Relaxed structures from a DFT study of these cases:
- a Ga vacancy with added H near the interface of amorphous HfO2 on amorphous InGaZnO4
- a Ga vacancy near the interface of amorphous HfO2 on amorphous InGaZnO4

They can include metastable forms and reference structures, such as a clean host or a free molecule. Learned potentials proposed many of the starting structures, and made any amorphous part.

A periodic cell (Ga19Hf40In20O160Zn20, charge +2, net moment 1 μB), relaxed in r2SCAN:
259
Lattice="11 0 0 0 11 0 0 0 26.3517" pbc="T T T"
O 7.968 1.16 0.053
O 6.114 8.456 0.121
In 1.775 9.361 0.29
O 4.423 5.775 0.418
O 5.264 0.131 0.464
Ga 0.843 4.397 0.695
O 3.505 8.328 0.656
O 10.321 5.6 0.751
Zn 5.276 2.084 1.019
In 9.637 2.149 0.98
O 0.233 7.962 1.133
O 7.666 9.876 1.526
Zn 6.965 7.487 1.6
O 7.183 5.441 1.687
In 1.901 1.093 1.926
O 0.721 2.873 1.94
In 9.707 9.541 1.897
In 4.922 9.625 1.851
O 0.761 10.319 1.868
O 1.832 5.427 1.955
Zn 7.307 0.656 2.149
O 3.67 2.222 2.188
Ga 9.017 5.54 2.163
In 3.67 6.648 2.192
O 8.763 7.474 2.306
O 6.628 2.453 2.408
Ga 0.7 6.841 2.536
O 9.223 3.699 2.63
O 9.285 0.88 2.692
O 5.377 7.785 2.8
O 3.25 10.53 2.772
Zn 2.969 3.85 2.86
Zn 6.231 4.244 2.978
O 2.054 7.896 3.112
O 5.862 10.895 3.45
O 4.52 4.948 3.459
O 10.459 5.966 3.599
Ga 1.714 9.693 3.565
Zn 4.271 1.027 3.719
In 0.087 3.873 3.774
Zn 8.18 2.503 3.946
O 10.288 9.268 3.944
O 1.233 0.662 4.073
O 1.978 4.051 4.527
In 9.067 7.597 4.543
In 10.186 0.367 4.586
O 7.611 5.978 4.621
In 5.765 7.184 4.785
Ga 6.786 10.395 4.94
O 3.664 6.867 4.982
O 7.245 8.661 5.019
O 6.743 3.273 5.079
O 10.144 2.684 5.173
O 8.139 0.689 5.272
O 3.746 1.796 5.409
O 2.223 9.538 5.372
In 3.608 4.838 5.534
Ga 7.189 4.793 5.989
In 2.06 0.607 6.082
Ga 3.008 8.088 6.145
Zn 5.413 2.165 6.17
O 5.908 0.083 6.436
O 5.546 5.571 6.377
O 10.984 10.708 6.409
O 9.813 7.511 6.527
O 4.734 8.48 6.834
Zn 0.283 8.79 6.807
Ga 10.629 3.097 6.917
Ga 7.7 1.001 7.124
O 1.757 7.521 7.35
O 1.004 1.942 7.498
O 3.019 4.547 7.508
O 10.905 4.823 7.472
O 8.209 4.896 7.518
Ga 4.777 10.155 7.618
O 9.2 2.191 7.739
Ga 9.564 6.145 7.688
O 6.485 2.286 7.789
Zn 5.498 6.942 7.775
O 3.027 10.685 7.822
Zn 1.536 5.722 7.978
O 8.428 10.571 8.028
In 10.387 0.392 8.302
O 7.154 7.282 8.717
O 0.393 9.547 8.752
Zn 2.131 2.044 9.023
In 7.994 3.426 9.084
Ga 3.792 4.546 9.194
O 5.751 10.472 9.16
O 4.509 6.264 9.328
In 7.531 9.211 9.267
Ga 2.212 9.755 9.425
Zn 5.636 1.517 9.507
O 3.963 2.745 9.518
O 10.027 6.719 9.452
O 3.795 8.829 9.874
O 2.245 5.432 10.109
Ga 10.741 8.385 10.06
O 10.203 0.946 10.231
O 6.433 4.42 10.217
O 2.186 0.376 10.305
O 7.394 1.85 10.337
In 6.306 6.472 10.541
Ga 3.094 7.151 10.502
O 1.482 8.217 10.622
O 1.41 2.791 10.719
O 9.175 9.182 10.747
O 9.29 3.965 10.839
Ga 9.595 5.744 10.997
Ga 4.919 9.978 10.969
O 6.359 8.641 11.097
O 5.062 0.843 11.331
Zn 0.692 0.995 11.426
In 8.639 0.604 11.45
In 3.354 1.926 11.552
Ga 1.487 4.393 11.631
Zn 6.763 3.23 11.727
O 8.09 6.496 11.832
O 0.161 5.847 12.042
O 4.373 6.551 12
O 3.236 3.929 12.308
In 7.979 8.553 12.547
O 4.143 9.593 12.598
In 9.693 3.191 12.844
O 7.587 10.568 12.894
O 10.425 0.906 12.964
O 7.886 2.17 12.984
Ga 4.403 5.022 13.106
O 2.313 1.045 13.153
O 0.698 3.508 13.215
Zn 4.916 8.014 13.194
O 6.14 4.344 13.27
O 1.404 8.084 13.379
O 9.778 8.335 13.691
Zn 7.428 5.857 13.795
O 9.289 5.011 13.906
Hf 10.771 6.618 13.94
Zn 3.055 10.364 13.874
O 6.693 7.708 14.079
O 1.333 9.163 14.146
Zn 10.155 10.244 14.069
Hf 7.118 0.861 14.463
Hf 1.122 1.952 14.468
O 1.72 6.235 14.761
O 4.355 5.012 14.975
O 4.202 7.948 15.019
O 5.325 1.785 15.176
O 10.323 2.686 15.376
O 5.958 10.387 15.434
O 8.614 10.884 15.369
O 0.307 0.256 15.488
Hf 5.973 3.708 15.517
O 7.805 2.51 15.702
O 7.328 5.247 15.742
O 2.921 10.67 15.783
O 2.221 2.604 15.917
O 10.268 6.179 15.873
Hf 9.255 4.384 16.01
O 1.749 5.429 15.994
Hf 5.973 8.455 16.027
Hf 3.544 6.512 16.122
Hf 9.605 1.15 16.503
Hf 4.641 0.35 16.659
Hf 1.205 9.887 16.81
O 7.643 7.918 16.91
O 2.289 7.915 17.14
O 5.193 6.836 17.211
O 10.732 8.37 17.181
O 5.549 4.021 17.375
O 10.984 4.254 17.424
Hf 0.562 6.526 17.438
O 4.853 9.483 17.588
Hf 1.887 3.397 17.67
O 10.469 10.743 17.814
O 8.501 4.63 17.86
Hf 6.933 5.932 18.038
O 5.738 1.114 18.183
Hf 8.956 8.8 18.213
O 9.27 2.047 18.271
O 2.311 10.521 18.293
O 3.458 2.349 18.434
O 2.225 5.363 18.458
O 8.011 10.511 18.7
O 0.949 2.138 18.867
Hf 3.458 8.676 18.992
Hf 5.251 3.182 19.222
Hf 9.992 3.807 19.201
O 10.655 6.13 19.215
O 8.106 7.175 19.207
Hf 9.789 0.562 19.644
O 5.914 5.235 19.603
O 1.624 7.965 19.699
Hf 2.621 0.973 19.799
Hf 6.534 0.465 19.995
O 9.933 8.884 20.015
O 6.963 2.522 20.183
O 4.337 7.518 20.321
O 8.703 4.78 20.38
Hf 1.488 5.923 20.36
O 4.663 1.411 20.506
O 3.386 10.066 20.462
O 0.606 0.137 20.595
O 9.802 2.334 20.731
O 0.547 4.187 20.694
O 4.165 3.918 20.779
Hf 9.285 6.667 20.864
O 8.326 0.278 21.063
Hf 0.627 9.155 21.145
O 6.125 10.001 21.443
O 2.313 2.066 21.492
Hf 4.751 5.796 21.488
O 0.193 7.027 21.727
Hf 7.726 3.653 21.774
Hf 0.427 2.435 21.942
O 8.036 7.845 21.89
O 2.64 6.063 21.958
O 6.565 5.272 22.204
Hf 4.27 9.344 22.271
Hf 4.21 2.456 22.376
Hf 8.009 9.792 22.446
O 2.172 8.787 22.489
O 10.159 9.542 22.631
O 8.95 5.505 22.745
O 4.108 0.292 22.86
O 6.285 2.537 22.86
O 5.134 7.471 22.939
O 8.902 2.877 23.25
O 4.211 4.379 23.206
Hf 1.621 7.062 23.449
O 0.594 0.932 23.458
Hf 7.275 6.756 23.526
O 0.54 3.552 23.552
O 8.585 0.132 24.044
O 7.245 8.819 24.108
O 3.324 2.192 24.326
Hf 9.732 4.514 24.38
O 0.159 6.116 24.535
O 4.045 9.33 24.481
Hf 10.469 10.493 24.45
O 6.183 0.408 24.573
Hf 7.429 2.052 24.56
O 3.01 6.428 24.687
Hf 4.188 0.31 24.905
O 5.925 5.942 24.857
O 0.708 8.708 24.888
Hf 1.257 2.113 25.023
O 8.586 6.446 25.11
Hf 3.998 4.419 25.174
Hf 4.642 7.503 25.327
O 8.163 3.77 25.471
O 5.549 3.156 25.769
Hf 10.215 7.344 25.829
Hf 7.309 10.103 25.806
O 10.717 3.325 25.898
O 9.347 9.296 25.907
O 10.892 0.809 25.97
O 2.244 3.779 25.994
O 2.441 0.437 26.116
Zn 6.743 4.829 26.272

A periodic cell (Ga19Hf40In20O160Zn20, charge +1), relaxed in r2SCAN:
259
Lattice="11 0 0 0 11 0 0 0 26.3517" pbc="T T T"
O 7.942 1.127 0.071
O 6.107 8.433 0.117
In 1.776 9.339 0.274
O 4.435 5.754 0.431
O 5.249 0.105 0.468
Ga 0.86 4.37 0.714
O 3.504 8.306 0.666
O 10.35 5.598 0.801
Zn 5.279 2.052 1.014
In 9.615 2.147 0.973
O 0.255 7.955 1.119
O 7.669 9.838 1.53
Zn 7.007 7.51 1.597
O 7.207 5.444 1.696
In 1.914 1.065 1.933
In 9.723 9.544 1.887
In 4.905 9.603 1.851
O 0.773 10.305 1.864
O 0.751 2.858 1.973
O 1.861 5.399 1.965
Zn 7.308 0.625 2.137
O 3.684 2.188 2.197
Ga 9.03 5.535 2.209
In 3.691 6.628 2.208
O 8.805 7.477 2.314
O 6.641 2.431 2.406
Ga 0.716 6.814 2.506
O 9.295 0.857 2.685
O 9.244 3.685 2.656
O 5.409 7.773 2.792
O 3.247 10.486 2.819
Zn 2.982 3.814 2.884
Zn 6.248 4.228 2.953
O 2.059 7.865 3.121
O 4.544 4.913 3.457
O 5.878 10.87 3.454
O 10.495 5.956 3.614
Ga 1.674 9.652 3.586
Zn 4.277 0.985 3.726
In 0.127 3.869 3.8
Zn 8.18 2.49 3.928
O 10.364 9.278 3.937
O 1.256 0.646 4.09
In 10.209 0.385 4.593
O 2.022 4.058 4.564
O 7.71 5.993 4.579
In 9.154 7.609 4.558
In 5.845 7.207 4.766
Ga 6.821 10.404 4.944
O 3.737 6.864 4.958
O 7.326 8.68 5.021
O 6.778 3.307 5.074
O 10.192 2.68 5.202
O 8.165 0.718 5.263
O 3.769 1.762 5.407
O 2.142 9.466 5.423
In 3.696 4.84 5.533
Ga 7.292 4.828 5.958
In 2.075 0.599 6.098
Zn 5.433 2.187 6.146
Ga 3.065 8.055 6.143
O 5.671 5.642 6.346
O 5.956 0.108 6.438
O 10.993 10.73 6.424
O 9.925 7.507 6.531
O 4.802 8.525 6.765
Zn 0.41 8.787 6.785
Ga 10.671 3.085 6.947
Ga 7.73 1.027 7.121
O 1.86 7.436 7.363
O 1.032 1.928 7.549
O 3.305 4.456 7.535
O 0.077 4.794 7.475
O 8.342 4.919 7.48
Ga 4.82 10.167 7.619
Ga 9.76 6.121 7.689
Zn 5.612 7.022 7.732
O 9.229 2.203 7.783
O 6.507 2.323 7.762
O 3.072 10.704 7.802
Zn 1.777 5.615 8.023
O 8.456 10.599 8.025
In 10.421 0.377 8.331
O 7.229 7.294 8.749
O 0.465 9.532 8.744
In 7.949 3.493 9.033
Zn 2.159 2.139 9.059
O 5.816 10.513 9.145
Ga 4.212 4.526 9.208
O 4.579 6.387 9.23
In 7.605 9.223 9.271
Ga 2.263 9.79 9.417
Zn 5.6 1.508 9.493
O 10.167 6.663 9.468
O 3.979 2.695 9.578
O 3.87 8.888 9.762
O 6.181 4.44 10.035
O 2.431 5.431 10.01
Ga 10.851 8.348 10.07
O 2.193 0.417 10.294
O 10.164 0.822 10.293
O 7.303 1.99 10.33
Ga 3.211 7.189 10.437
In 6.329 6.515 10.554
O 1.595 8.224 10.634
O 9.242 9.077 10.688
O 1.312 2.814 10.762
O 9.172 3.998 10.825
Ga 4.94 9.971 10.945
Ga 9.695 5.737 11.037
O 6.438 8.728 11.127
In 8.501 0.732 11.415
O 5.117 0.795 11.394
Zn 0.687 0.997 11.439
Ga 1.665 4.46 11.438
In 3.375 1.845 11.617
Zn 6.626 3.328 11.735
O 8.154 6.489 11.808
O 4.521 6.582 11.867
O 0.291 5.686 12.004
O 3.31 3.88 12.215
In 8.141 8.526 12.512
O 4.012 9.484 12.47
In 9.679 3.193 12.799
O 10.429 1.236 12.982
O 7.756 2.17 12.969
O 7.901 10.546 12.975
O 2.197 0.942 13.119
Zn 5.051 8.047 13.105
O 6.05 4.476 13.202
Ga 4.184 5.165 13.166
O 10.315 8.842 13.223
O 0.805 3.691 13.555
Zn 7.501 5.822 13.765
O 2.534 6.171 13.779
Zn 2.857 10.088 13.783
O 9.319 4.857 13.912
O 6.833 7.741 14.026
Zn 9.953 10.59 14.014
Hf 0.649 5.641 14.142
O 0.106 8.061 14.195
Hf 7.094 0.883 14.516
Hf 1.153 1.908 14.556
O 1.203 8.843 14.641
O 4.267 8.018 14.886
O 4.385 4.887 15.057
O 5.314 1.782 15.186
O 5.898 10.372 15.378
O 0.233 0.261 15.475
O 10.395 2.675 15.54
Hf 5.966 3.711 15.508
O 8.55 10.861 15.464
O 2.837 10.569 15.64
O 7.835 2.455 15.699
O 7.346 5.226 15.698
O 10.401 6.047 15.782
Hf 3.438 6.523 15.842
O 2.335 2.495 15.95
Hf 9.247 4.371 16.031
O 1.748 5.347 16.049
Hf 5.945 8.426 16.009
Hf 4.527 0.277 16.595
Hf 9.574 1.145 16.571
Hf 1.123 9.799 16.712
O 7.593 7.839 16.933
O 5.125 6.752 17.029
O 2.287 7.84 17.135
O 10.68 8.287 17.22
O 5.709 3.992 17.406
Hf 0.575 6.455 17.446
O 10.944 4.271 17.506
O 4.817 9.415 17.526
Hf 1.879 3.493 17.606
O 10.446 10.709 17.81
O 8.479 4.65 17.874
Hf 6.869 5.917 17.984
O 5.599 1.036 18.15
Hf 8.914 8.756 18.221
O 2.365 10.546 18.153
O 9.21 2.004 18.335
O 3.42 2.495 18.48
O 2.17 5.342 18.617
O 7.944 10.476 18.678
O 0.942 2.195 18.83
Hf 3.393 8.67 18.953
Hf 5.213 3.207 19.23
Hf 9.965 3.753 19.234
O 8.079 7.157 19.237
O 10.606 6.134 19.266
O 5.813 5.302 19.584
Hf 9.738 0.466 19.672
Hf 2.572 1.003 19.714
O 1.58 7.969 19.709
Hf 6.463 0.44 19.957
O 9.896 9.033 20.01
O 6.913 2.499 20.178
O 8.652 4.722 20.401
Hf 1.402 5.901 20.409
O 4.31 7.619 20.381
O 3.295 10.075 20.423
O 4.622 1.406 20.488
O 0.604 0.155 20.581
O 9.783 2.257 20.758
O 4.183 3.917 20.828
O 0.454 4.173 20.782
Hf 9.238 6.601 20.871
O 8.246 0.265 21.061
Hf 0.619 9.164 21.135
O 6.082 9.973 21.415
O 2.297 2.063 21.457
Hf 4.722 5.818 21.476
Hf 7.666 3.606 21.785
O 0.131 7.062 21.759
Hf 0.414 2.375 21.932
O 8.024 7.827 21.898
O 2.614 6.073 21.973
O 6.535 5.258 22.192
Hf 4.23 9.307 22.202
Hf 4.171 2.433 22.366
Hf 7.978 9.776 22.435
O 2.14 8.783 22.497
O 10.125 9.563 22.626
O 4.079 0.256 22.839
O 8.916 5.479 22.769
O 6.238 2.511 22.881
O 5.118 7.449 22.951
O 4.173 4.361 23.229
O 8.836 2.856 23.277
O 0.599 0.886 23.468
Hf 7.258 6.735 23.525
Hf 1.596 7.064 23.464
O 0.493 3.489 23.571
O 8.553 0.108 24.059
O 7.229 8.794 24.11
O 3.3 2.151 24.323
Hf 9.716 4.471 24.381
Hf 10.441 10.472 24.446
O 0.137 6.084 24.541
O 4.01 9.294 24.474
O 6.157 0.377 24.577
Hf 7.376 2.043 24.59
O 2.985 6.419 24.712
Hf 4.163 0.268 24.876
O 5.91 5.908 24.854
O 0.685 8.681 24.883
Hf 1.242 2.09 25.027
O 8.562 6.414 25.138
Hf 4.001 4.4 25.182
Hf 4.63 7.485 25.317
O 8.182 3.728 25.533
O 5.564 3.127 25.763
Hf 10.202 7.31 25.84
Hf 7.298 10.076 25.801
O 10.723 3.323 25.929
O 9.338 9.267 25.913
O 10.864 0.801 25.971
O 2.25 3.747 26.002
O 2.431 0.404 26.121
Zn 6.764 4.842 26.274

A periodic cell (Ga19Hf40In20O160Zn20, net moment 1 μB), relaxed in r2SCAN:
259
Lattice="11 0 0 0 11 0 0 0 26.3517" pbc="T T T"
O 7.888 1.067 0.048
O 5.997 8.398 0.131
In 1.668 9.31 0.261
O 5.166 0.113 0.442
O 4.357 5.667 0.417
Ga 0.779 4.332 0.679
O 3.381 8.256 0.665
O 10.261 5.548 0.799
In 9.574 2.068 0.929
Zn 5.163 2.045 1.001
O 0.125 7.917 1.202
O 7.608 9.792 1.518
Zn 6.863 7.445 1.604
O 7.092 5.402 1.713
In 4.825 9.594 1.787
In 1.856 1.048 1.865
O 0.651 2.802 1.937
In 9.642 9.494 1.918
O 0.724 10.264 1.911
Zn 7.228 0.627 2.021
O 1.734 5.383 1.96
In 3.582 6.568 2.125
O 3.587 2.217 2.203
Ga 8.936 5.497 2.152
O 6.559 2.451 2.327
O 8.636 7.409 2.386
O 9.151 3.663 2.601
Ga 0.619 6.794 2.599
O 9.196 0.882 2.733
O 5.225 7.767 2.795
O 3.217 10.549 2.763
Zn 2.868 3.835 2.89
Zn 6.104 4.196 2.987
O 2.001 7.806 3.236
O 5.817 10.934 3.33
O 4.416 4.916 3.496
O 10.344 5.912 3.635
Ga 1.755 9.66 3.58
Zn 4.239 1.064 3.736
In 10.971 3.804 3.746
Zn 8.123 2.415 3.818
O 10.148 9.26 3.98
O 1.199 0.583 4.141
O 1.829 4.02 4.529
In 8.921 7.576 4.56
In 10.179 0.285 4.676
O 7.28 6.03 4.844
In 5.572 7.263 4.772
Ga 6.723 10.417 4.825
O 6.743 3.221 4.979
O 7.122 8.681 4.965
O 10.128 2.564 5.172
O 8.135 0.575 5.322
O 3.645 6.591 5.287
O 2.453 9.559 5.323
O 3.71 2.068 5.408
In 3.477 4.506 5.662
O 5.559 0.076 6.077
In 2.071 0.6 6.099
Zn 5.5 2.072 6.109
Ga 7.065 4.664 6.058
Ga 2.889 8.002 6.16
O 9.721 7.496 6.471
O 0.064 10.634 6.639
O 4.71 8.37 6.751
Ga 10.683 3.11 6.859
O 5.42 4.949 6.932
Ga 7.988 0.975 7.144
Zn 0.077 8.738 7.119
O 0.023 4.836 7.32
O 8.285 4.768 7.408
O 1.655 7.625 7.425
Ga 4.789 10.095 7.403
O 1.073 1.985 7.494
Ga 9.595 6.068 7.598
O 6.644 2.118 7.69
O 2.939 4.48 7.732
Zn 5.583 6.925 7.686
O 9.332 2.187 7.779
O 3.077 10.691 7.777
Zn 1.515 5.835 8.208
O 8.633 10.598 8.153
In 10.579 0.53 8.564
Zn 2.298 2.816 8.726
Ga 4.681 4.411 8.72
O 7.173 7.251 8.681
O 5.837 10.351 8.833
In 7.957 3.388 9.046
O 4.241 2.64 9.235
O 4.515 6.306 9.189
O 10.117 6.78 9.184
In 7.535 9.191 9.228
Zn 5.708 1.253 9.383
O 0.488 9.654 9.365
Ga 2.3 10.154 9.375
O 6.231 4.46 9.897
O 3.47 8.938 10.109
O 1.872 6.159 10.16
O 2.062 0.683 10.304
O 10.182 1.42 10.382
O 7.244 1.937 10.436
Ga 3.363 7.132 10.381
O 1.904 3.287 10.568
O 9.008 4.239 10.609
In 6.352 6.486 10.562
Ga 9.585 6.008 10.698
O 8.912 9.542 10.816
O 5.018 0.571 11.135
O 6.275 8.691 11.052
Ga 10.77 9.373 11.082
In 3.479 1.892 11.3
Ga 4.783 9.798 11.279
Ga 1.526 4.821 11.4
In 8.601 0.674 11.481
O 8.16 6.717 11.64
Zn 0.712 1.256 11.653
Zn 6.683 3.217 11.829
O 4.456 6.604 11.844
O 10.862 5.409 11.953
O 0.244 7.875 12.015
O 10.797 10.679 12.39
In 9.702 3.601 12.528
In 7.971 8.706 12.61
O 3.98 3.301 12.753
O 3.943 9.428 12.845
O 8.202 2.253 12.945
O 0.501 2.749 12.92
Ga 4.166 5.116 12.9
O 6.19 4.593 13.068
O 7.685 10.714 13.114
O 2.153 5.055 13.151
O 2.608 1.119 13.273
Zn 4.991 8.016 13.509
Zn 7.52 5.956 13.662
Hf 0.06 6.598 13.734
O 9.876 8.239 13.75
O 9.31 5.147 13.901
O 6.793 7.689 13.908
Hf 2.219 2.892 14.024
Zn 10.775 10.102 14.225
Zn 3.092 10.441 14.276
O 1.835 7.468 14.603
Hf 7.833 0.99 14.693
O 4.438 5.694 14.659
O 1.53 8.897 14.882
O 6.219 2.284 15.095
Hf 5.651 4.171 15.281
O 9.451 0.096 15.363
O 4.482 8.409 15.36
O 9.175 2.615 15.543
O 3.693 3.009 15.64
O 0.943 0.017 15.666
O 1.077 2.647 15.684
O 7.275 5.289 15.662
O 10.652 6.047 15.678
O 6.551 10.875 15.877
Hf 9.226 4.554 15.984
O 3.905 10.842 16.016
Hf 3.486 6.826 16.079
O 2.164 5.282 16.263
Hf 4.909 1.398 16.471
Hf 10.614 1.399 16.558
Hf 5.73 9.243 16.679
O 7.291 8.016 17.016
Hf 1.023 9.546 16.98
Hf 2.111 3.436 17.284
O 5.518 4.244 17.296
O 2.195 7.784 17.34
O 10.585 8.05 17.263
O 10.905 4.183 17.392
Hf 0.649 6.249 17.447
O 4.767 7.18 17.655
O 8.396 4.743 17.831
O 10.466 10.569 17.87
Hf 6.725 6.04 18
O 5.996 1.438 18.129
O 9.416 1.97 18.191
O 3.602 2.283 18.166
Hf 8.886 8.666 18.215
O 1.129 1.884 18.302
O 2.324 10.23 18.298
O 5.141 9.772 18.576
O 7.921 10.373 18.648
O 2.102 5.063 18.718
Hf 3.444 8.517 19.087
Hf 5.283 3.227 19.171
Hf 9.85 3.791 19.175
O 8.02 7.102 19.206
O 10.584 5.978 19.256
Hf 9.563 0.471 19.546
Hf 2.56 0.862 19.56
O 5.791 5.302 19.613
Hf 6.293 0.193 19.813
O 1.598 7.781 19.819
O 9.893 8.72 20.031
O 6.854 2.524 20.221
O 4.541 1.262 20.34
O 8.604 4.739 20.419
Hf 1.333 5.714 20.435
O 0.41 0.149 20.534
O 2.987 9.952 20.608
O 9.641 2.228 20.685
O 0.399 3.956 20.694
O 4.254 7.592 20.656
O 4.151 3.808 20.762
Hf 9.213 6.644 20.864
O 8.085 0.159 20.975
Hf 0.663 9.124 21.092
O 2.222 1.948 21.302
Hf 4.649 5.697 21.541
O 5.963 9.874 21.487
Hf 0.323 2.184 21.827
Hf 7.611 3.561 21.753
O 0.085 6.925 21.799
O 7.912 7.776 21.89
O 2.539 5.921 22.007
O 6.47 5.195 22.23
Hf 4.101 2.315 22.28
Hf 4.132 9.218 22.26
Hf 7.875 9.737 22.41
O 2.02 8.68 22.605
O 10.065 9.498 22.588
O 4.013 0.226 22.829
O 8.865 5.465 22.795
O 6.148 2.441 22.872
O 5.037 7.367 23.092
O 4.112 4.262 23.179
O 8.757 2.774 23.252
O 0.569 0.765 23.435
Hf 1.497 6.939 23.445
O 0.396 3.352 23.487
Hf 7.202 6.678 23.544
O 8.494 0.046 24.034
O 7.186 8.729 24.125
O 3.212 2.114 24.276
Hf 9.649 4.385 24.332
Hf 10.377 10.377 24.394
Hf 7.292 1.982 24.545
O 3.937 9.267 24.5
O 6.104 0.292 24.553
O 0.071 5.975 24.59
O 2.917 6.319 24.713
Hf 4.105 0.243 24.86
O 5.855 5.823 24.878
O 0.593 8.589 24.917
Hf 1.159 2.042 24.958
Hf 3.924 4.321 25.135
O 8.484 6.392 25.173
Hf 4.552 7.406 25.278
O 8.106 3.671 25.497
O 5.481 3.053 25.723
Hf 7.256 10.005 25.777
O 10.805 0.741 25.936
O 10.66 3.276 25.894
Hf 10.134 7.242 25.856
O 9.277 9.216 25.918
O 2.177 3.683 25.989
O 2.365 0.361 26.115
Zn 6.69 4.748 26.287
